According to r²SCAN, LaCuO3 (R-3c) (+1% biaxial strain in the (0001) plane, other dimensions held) has a density of states within about 0.2 eV of the Fermi energy of 0.265 states/eV per atom, an elastic strain energy of 2.408 meV/atom and a mean in-plane stress (negative in compression) of 3.723 GPa.